DFT results

At the HSE06 level, Y2InCu3 (P4mm) shows a calculated band gap of 0.00 eV.

At the HSE06 level, ScNi4Au (F-43m, cubic) (uniaxially strained by +3.6% along [111]) shows a calculated band gap of 0.00 eV.

According to LDA (VWN), CsInS2 (I-4m2) has a calculated band gap of 1.40 eV.

At the HSEsol+SOC level, Ca2Zn3Se4Te (Imm2, orthorhombic) shows a calculated band gap of 1.77 eV.